DFT results

WC run on Au3Sb2, (0001) film, about 8 Å thick, with Pt for the outermost Au finished: density of states within about 0.2 eV of the Fermi energy = 0.550 states/eV per atom
GGA-PBEsol run on WNi3Zn2 (P4/mmm), (101) surface, 5.1 Å film finished: density of states within about 0.2 eV of the Fermi energy = 0.798 states/eV per atom
r²SCAN+rVV10 run on cobalt monogermanide (CoGe) (Pnma), (001) surface, 9.1-Å-thick slab finished: density of states within about 0.2 eV of the Fermi energy = 0.771 states/eV per atom
r2SCAN meta-GGA run on NbFeNiGa (I-4m2) finished: density of states within about 0.2 eV of the Fermi energy = 0.403 states/eV per atom, average vF = 2.028 10⁵ m/s